* ordered NbAs0.5P0.5 in Cc, (001) plane strained biaxially by -1.6%: r²SCAN volume 16.5 Å³/atom
* W3Mo2C5 in Cm, -1.5% biaxial strain in the (100) plane: GGA-PBEsol longest distance from Mo to its first shell of neighbours 2.207 Å, strain normal to the (100) plane 0.906 %
* ZnO in F-43m: GW (G0W0@PBE) computed smallest direct gap 1.724 eV; vs expt.: band gap 3.27 eV (zinc blende)
* Ba2 Bi1 Nb1 O6 in P4/mmm: GGA-PBE volume 16.3 Å³/atom
* Au2 Ga1 in P63/mmc: GGA-PBE computed band gap 0.00 eV
* Fe2 O7 Tc2 in I41/amd: PBE+U energy of formation -1.68 eV/atom
* CoFePBr, sheet: GGA-PBEsol (remark: doubtful) work function 4.88 eV
* β-WP2: GGA-PBEsol energy of formation -0.49 eV/atom
* C2 Pb1 Si1 in P3m1, P3m1-ordered, unlike-pair fraction 12%: DFT-LDA energy of formation 0.82 eV/atom
* Co2 Fe1 Pd1 in P4/mmm: r²SCAN net moment 1.75 μB/atom
* Al1 P3 Sc2 in P-6m2, at p = 2.5 GPa: PET-OMAD-S (machine-learned potential) volume 17.4 Å³/atom
* Cu1 La1 O1 Se1 in P4/nmm, -1.5% biaxial strain parallel to (110), zero out-of-plane strain: r2SCAN+D3(BJ) mean electron mass 0.54 m_e
* C2 Cu1 In1 O6 in R-3, (0001) plane strained biaxially by +1.5%: PBEsol+D3(BJ) computed band gap 0.24 eV
* Ge1 Hf1 Rh1 in P-62m, (0001) plane strained biaxially by -3%: GGA-PBEsol density of states within about 0.2 eV of the Fermi level 0.499 states/eV per atom, energy relative to the unstrained cell 26.19 meV/atom, mean in-plane stress, positive in tension -9.488 GPa
* Ga1 O6 Sc3 in R3, (0001) plane strained biaxially by +1%: GW (G0W0@PBE) computed band gap 6.29 eV
* O10 Ta3 V1 in Pm, at p = 10 GPa: r²SCAN computed band gap 1.83 eV